(101)-oriented α-cristobalite SiO2 with 4.9 × 10¹⁴ surface Si-CH3 groups/cm², F atom (in ClF, which has no bond to the surface; bonded to Cl) of reacted ClF3 (split into ClF (with no bond to the surface), CH3F (with CH3 from the slab, with no bond to the surface) and F (on Si)), coverage 0.61 per nm²; r2SCAN ΔSCF on r2SCAN+rVV10 geometries (remark: not checked against measurements; other products may be lower; less sure, as electrons probably drifted into a level that the hole pulls down); core-level F 1s binding-energy shift (relative to F bonded to Cl in gaseous ClF3, a mean over 3 such atoms) -1.01 eV; final-state (screening) part of the F 1s shift (relative to F bonded to Cl in gaseous ClF3, a mean over 3 such atoms) -0.74 eV
zinc-blende SiGe, iron-on-silicon substitution, an ordered alloy, charge -2, spin 2, about Td symmetry, nucleus: Ge with 3 Si at 2.38 to 2.39 Å and 1 Fe at 2.43 Å, 2.43 Å from the atom with the most spin, mean of 4 alike; HSE06 hybrid DFT (remark: the isotropic part lacks core polarization); principal ⁷³Ge hyperfine value (smallest in size) -6.45 MHz; principal ⁷³Ge hyperfine value (middle in size) -6.45 MHz; principal ⁷³Ge hyperfine value (largest in size) -9.65 MHz
the reaction Sc(Me-amd)3(g) + SiH2Cl2(g) → ScSi(s) + 3 CH3NC(CH3)NCH2(g) + 3/2 H2(g) + 2 HCl(g), Me-amd: N,N'-dimethylacetamidinate; optB88-vdW//rev-vdW-DF2 (remark: this method missed its lab check, putting depositions too far uphill); electronic reaction energy 8.43 eV; reaction free energy with each gas at 1 bar (200 °C) 4.86 eV; reaction free energy with each gas at 1 bar (300 °C) 4.23 eV; reaction free energy with each gas at 1 bar (400 °C) 3.59 eV
gallium(III) phosphide, gallium monovacancy, net spin 1 μB at charge -2 and 0 μB at charge -3; r2SCAN meta-GGA (remark: such values missed their lab check); emission width at 0 K (electron capture at charge -2) 0.17 eV
reaction Mo((CH3)3CN)2(N(CH3)2)2* → Mo(CH3C(CH2)(CH3)N)((CH3)3CN)(N(CH3)2)2* + H* on Si-terminated tetragonal MoSi2(112) precovered with 19.4 Mo per nm², 1.65 nm² cell; rev-vdW-DF2; C-H distance in the transition state (breaking bond) 1.54 Å; magnitude of the transition state's imaginary frequency (rigid slab) 1132 cm-1; net Bader charge on the adsorbate in the transition state -1.98 e; zero-point correction to the forward barrier -0.17 eV
gas-phase ion-pair formation e⁻ + ZrCpBr2 → ZrBr2⁺ + Cp⁻ + e⁻; CCSD(T)//ωB97X-D3(BJ) (remark: not checked against measurements); thermochemical threshold energy at 0 K 10.30 eV
Si(100)-(2×1), with one F on each dimer atom, N atom (bonded to 2 C and Zr, and to Si of the surface) of intact adsorbed ZrCp(NMe2)3, coverage 0.85 per nm²; r2SCAN+rVV10 (remark: at best metastable, as a reacted form is lower); shortest bond length N-C 1.47 Å; longest bond length N-C 1.49 Å; bond length N-Zr 2.39 Å; bond length N-Si (to the surface) 1.86 Å; height above the adsorbate-free surface's top heavy atom 0.1 Å
vitreous GeSe, reaction Ge-Se + H2 → Ge-H + H-Se of one molecule with one Ge-Se bond, at one 2.48 Å bond picked for a low transition state, with the attacked Ge bonded to 2 Se and 2 Ge, and the leaving Se to 2 Ge at an angle of 86° to the bond; r2SCAN on r2SCAN+rVV10 geometries (remark: not checked against measurements; a learned potential made the glass); energy of the molecule beside the bond before it reacts (relative to the free gas and the empty glass) 0.12 eV
CH2CH2OH on PF3-precovered Rh(111) (3.0 PF3/nm²), 1.01 nm² cell; optB88-vdW//rev-vdW-DF2 (remark: the same calculation in rev-vdW-DF2 missed its lab check on clean surfaces); formation energy (against CH4(g), H2O(g) and H2(g)) 1.19 eV; change in adsorption energy from the clean surface (positive if weaker) -0.15 eV
fcc Ir Σ7 (321)[-111] symmetrical tilt boundary containing Co, one solute atom per 0.83 nm²; GGA-PBEsol (remark: the same calculation in r2SCAN missed its lab check); segregation energy from a substitutional site in bulk Ir (negative if bound) (most stable site) -0.03 eV
β-ZrF4(100), ligand transfer F* + Ga(NMe2)3 → NMe2* + GaF(NMe2)2, which hands NMe2 to a top Zr atom (originally bonded to 6 F), 1.54 nm² cell; transition-state theory on HSE06-D3(BJ)//r2SCAN+rVV10 (remark: r2SCAN+rVV10 missed its lab check on barriers; a lower path may exist; the products lie above the transition state); log10 of the rate constant of crossing the barrier in s⁻¹ (from the adsorbed state, 150 °C) 4.9; log10 of the rate constant of crossing the barrier in s⁻¹ (from the adsorbed state, 250 °C) 6.4; log10 of the rate constant of crossing the barrier in s⁻¹ (from the adsorbed state, 350 °C) 7.4
amorphous indium zinc oxide with an atomic In:Zn ratio of 5:1, O atom (bonded to 3 In and 1 Zn; 2.52 Å from the defect) at interstitial H (charge -1; as H on metal; nearest metals In at 1.8 Å, In at 1.9 Å, In at 2.1 Å, Zn at 3.1 Å and In at 3.4 Å); r2SCAN meta-GGA (remark: not checked against measurements; a learned potential made the glass; the structure isn't a minimum in HSE06; usually not the lowest form at this charge; without the cell's charged background, about 0.2 eV higher per unit of positive charge; with the core hole its sign may differ); initial-state O 1s binding-energy shift (relative to its element's mean in the defect-free film) -0.02 eV; initial-state O 1s binding-energy shift (relative to the same atom without the defect) -0.06 eV